* PbHCl (P63/mmc): vdW-DF-C09 DOS within ~0.4 eV of E_F 0.094 states/eV per atom
* TaW3S8 (Pmm2), V_S[0] center (site 4 of 4), 24-site supercell: GFN1-xTB (tight binding) DOS within ~0.4 eV of E_F 0.257 states/eV per atom